1. Ru substituting for Al at the Σ7 (321)[-111] symmetric tilt grain boundary in CsCl-type RuAl, substituting for Al 2.8 Å from the boundary plane, one antisite atom per 1.00 nm²: r²SCAN (remark: not checked against measurements) segregation energy from substitutional solution in the RuAl bulk (negative when the solute is bound) 0.00 eV